Calculated properties

At the GGA-PBEsol level, a neutral Te vacancy in a sheet of MoTe2 (36-atom cell) shows a vertical height h between the lowest and highest atoms of 3.804 Å, an average outward movement of the atoms coordinating the defect site of -0.064 Å and a maximum host-atom displacement of 0.167 Å.

At the GGA-PBE level, neutral V_Se in a sheet of ordered GaTe₀.₅Se₀.₅ (36-atom supercell) shows a vertical height h between the lowest and highest atoms of 5.141 Å, an average outward movement of the atoms coordinating the defect site of -0.180 Å and a maximum host-atom displacement of 0.210 Å.

According to r²SCAN+D3(BJ), an ultrathin sheet of brucite (MgH₂O₂) (3L) has a vertical height h between the lowest and highest atoms of 13.20 Å and an average layer spacing d_avg of 4.604 Å.

At the GGA-PBE level, neutral V_P (site 2 of 5) in a sheet of Ge₅SiAsP₅ (36-atom supercell) shows a vertical height h between the lowest and highest atoms of 5.069 Å, an average outward movement of the atoms coordinating the defect site of -0.102 Å and a maximum host-atom displacement of 0.422 Å.

At the GGA-PBEsol level, neutral V_Mo in a sheet of ReMoS₄ (36-atom supercell) shows a vertical height h between the lowest and highest atoms of 3.172 Å, an average outward movement of the atoms coordinating the defect site of -0.051 Å and a maximum host-atom displacement of 0.173 Å.

At the GGA-PBEsol level, Re substituting for Mo in a sheet of MoS2 (25% Re) shows a vertical height h between the lowest and highest atoms of 3.141 Å, an average distance from the dopant site to its 6 nearest neighbors of 2.383 Å and a change in the in-plane area per atom of -0.322 %.

According to GGA-PBEsol, neutral V_W in a sheet of WS₂ (36-atom supercell) has a vertical height h between the lowest and highest atoms of 3.135 Å, an average outward movement of the atoms coordinating the defect site of 0.033 Å and a maximum host-atom displacement of 0.055 Å.

At the GGA-PBE level, neutral V_Sn in a sheet of SnO (36-atom supercell) shows a vertical height h between the lowest and highest atoms of 2.430 Å, an average outward movement of the atoms coordinating the defect site of 0.293 Å and a maximum host-atom displacement of 0.298 Å.

According to GGA-PBE, Br substituting for Se in a sheet of VSe2 (4.17% Br) has a vertical height h between the lowest and highest atoms of 3.233 Å, an average distance from the dopant site to its 3 nearest neighbors of 2.661 Å and a change in the in-plane area per atom of 0.672 %.

At the GGA-PBEsol level, In_Ge (4-fold site) in a sheet of Ge₂PbC₃ (doped with 25% indium, biaxially strained in-plane by +1.2%) shows a vertical height h between the lowest and highest atoms of 8.143 Å, an average distance from the dopant site to its 4 nearest neighbors of 2.124 Å and a change in the in-plane area per atom of 0.000 %.

At the GGA-PBEsol level, a neutral N vacancy in a sheet of BN (under +1.6% of biaxial strain in its plane, 32-atom cell) shows a vertical height h between the lowest and highest atoms of 0.000 Å, an average outward movement of the atoms coordinating the defect site of -0.059 Å and a maximum host-atom displacement of 0.059 Å.

According to GGA-PBEsol, neutral Se_Sb in a sheet of InSbSe₃ (20-atom supercell) has a vertical height h between the lowest and highest atoms of 6.596 Å, an average outward movement of the atoms coordinating the defect site of -0.135 Å and a maximum host-atom displacement of 0.195 Å.